Cr23C6 (space group Fm-3m) was studied in r2SCAN, where its colour CIELAB (L*) equals 80, its colour CIELAB (a*) equals 0.00, its colour CIELAB (b*) equals -1 and its colour CIELAB (C*) equals 1.
Y4Rh3Ge (space group #25) was studied in r2SCAN, where its mean Bader charge (Y) equals 1.61 e, its mean Bader charge (Rh) equals -1.68 e and its mean Bader charge (Ge) equals -1.39 e.